DFT results

With HSE06 on r2SCAN geometries, we obtain for H interstitial at the Ga-core Lomer dislocation in cubic gallium phosphide [#216] (Burgers vector 1/2⟨110⟩, line along ⟨110⟩, glide plane (001), core structure: 5/7 ring, one defect per 15.4 Å of line) (remark: not checked against measurements; the crystal between the cell's cores is strongly sheared) a lowest-formation-energy charge state in the dislocation core, EF at midgap of 1 e, a thermodynamically stable defect charge state in bulk, midgap Fermi level of 1 e and a Fermi level above the bulk VBM at which the defect in the bulk changes between charge states +1 and -1 of 1.30 eV.
With r2SCAN, we obtain for interstitially incorporated Ni in amorphous HfAl2O5 (EF halfway between the valence and conduction band edges) (remark: not checked against measurements; a learned potential made the glass) a minimum-energy charge state q of 2 e.
Calculations on interstitially incorporated Ga in amorphous Al3O3N (EF halfway between the valence and conduction band edges) with r2SCAN+rVV10 on r2SCAN geometries (remark: not checked against measurements; a learned potential made the glass) yield a minimum-energy charge state q of 1 e.
With DD-PBE0 on r2SCAN geometries, we obtain for interstitially incorporated In in amorphous LaAlO3 (EF halfway between the valence and conduction band edges) (remark: not checked against measurements; a learned potential made the glass) a minimum-energy charge state q of 3 e.
Calculations on interstitially incorporated Ir in amorphous SnO2 (EF halfway between the valence and conduction band edges) with DD-PBE0 on r2SCAN geometries (remark: not checked against measurements; a learned potential made the glass; no lower charge was tried; the cell was lower at charge 0, +1, +2 and +3, which isn't counted; charge or spin leaves the guest in some cells; an electronic state is unsure) yield a minimum-energy charge state q of -1 e.
With DD-PBE0 on r2SCAN geometries, we obtain for an extra Li atom in amorphous HfSiO4 (Fermi level at mid-gap) (remark: not checked against measurements; a learned potential made the glass) a minimum-energy charge state q of 1 e.
Calculations on interstitially incorporated Mo in amorphous Al2SiO5 (EF halfway between the valence and conduction band edges) with HSE06 on r2SCAN geometries (remark: not checked against measurements; a learned potential made the glass; a higher charge may be more stable) yield a minimum-energy charge state q of 2 e.
Calculations on a single Ge interstitial in a-C:H with 36% H content (EF halfway between the valence and conduction band edges) with DD-PBE0 on r2SCAN geometries (remark: not checked against measurements; the glass is a bond-switching model; no lower charge was tried) yield a minimum-energy charge state q of 0.00 e.
With HSE06 on r2SCAN geometries, we obtain for Ni_i at the 90° Shockley partial in cubic germanium [#227] (Burgers vector 1/6⟨112⟩, line along ⟨110⟩, glide plane (111), core structure: glide set, with the double-period reconstruction, one defect per 16.1 Å of line) (remark: not checked against measurements; an electronic state is unsure) a lowest-formation-energy charge state in the dislocation core, EF at midgap of 0.00 e and a thermodynamically stable defect charge state in bulk, midgap Fermi level of 0.00 e.
Calculations on an extra Sb atom in organosilicate glass (SiCOH) with one methyl group to three Si (Fermi level at mid-gap) with HSE06 on r2SCAN geometries (remark: not checked against measurements; the glass is a bond-switching model) yield a minimum-energy charge state q of 0.00 e.